{"formula": "TiGe", "sg": "Pnma, No. 62", "case": "isolated Al solute atom", "xc": "r²SCAN", "heat of solution of Al [eV]": 0.32, "heat of solution of Al at saturation [eV]": 0.51, "change of volume by one atom of Al [Å³]": 1.2}
{"formula": "TiFeGe2", "sg": "Pbam, No. 55", "case": "isolated Al solute atom", "xc": "r²SCAN", "heat of solution of Al [eV]": -0.56, "heat of solution of Al at saturation [eV]": -0.28, "change of volume by one atom of Al [Å³]": -0.7}
{"formula": "Hf4C3N", "sg": "R-3m", "case": "dilute Al solute", "xc": "r²SCAN", "heat of solution of Al [eV]": 0.64, "heat of solution of Al at saturation [eV]": 2.02, "change of volume by one atom of Al [Å³]": -3.7}
{"formula": "V8C7", "sg": "P4_332, No. 212", "case": "isolated Al solute atom", "xc": "r²SCAN", "heat of solution of Al [eV]": 0.68, "heat of solution of Al at saturation [eV]": 1.07, "change of volume by one atom of Al [Å³]": 0.9}